Computed values

compound & space group & case & theory & remark & result \\
\hline
dicobalt nitride (Co2N) & Pnnm & sheared by +3.6% between the [010] and [100] axes & HISS & doubtful: it relaxed to a cell whose proportions differ from the given one's by over 8% & density of states within about 0.2 eV of the Fermi level 0.368 states/eV per atom; energy relative to the unstrained cell 5.586 meV/atom; shear stress 5.707 GPa \\
L12 TaIr3 & - & - & r2SCAN+SOC & - & density of states within about 0.2 eV of the Fermi level 0.329 states/eV per atom; mean Fermi velocity 6.100 10⁵ m/s \\
HfTiVN3 & P3m1 & - & WC & - & density of states within about 0.2 eV of the Fermi level 0.508 states/eV per atom \\
MoAu6Zn & P4/mmm & - & PBEsol & - & density of states within about 0.2 eV of the Fermi level 0.792 states/eV per atom; spin polarisation near the Fermi level -18.47 %; shear modulus (Hill average) 21.96 GPa; Young's modulus (Hill average) 62.90 GPa; elastic constant C11 164.6 GPa; elastic constant C12 146.5 GPa \\